Calculated properties

B4BiAsSb2 (Amm2), -1.6% biaxial strain in the (001) plane by PET-OMat-S (machine-learned potential) => volume 17.5 A^3/atom
Pt3Co5Pd2 (P3m1) by EAM (force field) => volume 13.0 A^3/atom
ordered Ge0.875Si0.125 (Cm) by LDA => volume 22.2 A^3/atom
MgTi2C (R3m) by r²SCAN+rVV10 => volume 15.4 A^3/atom
V5CrAs4 (P4/m) by PBE => volume 14.8 A^3/atom
ordered IrSbSe0.25S0.75 (R3) by HSE06 => volume 18.7 A^3/atom
Sn6Ge3Si5 (R3m) by PET-OMAD-S (machine-learned potential) => volume 26.4 A^3/atom
Mg2TlAl2 (P2/m) by LDA => volume 20.0 A^3/atom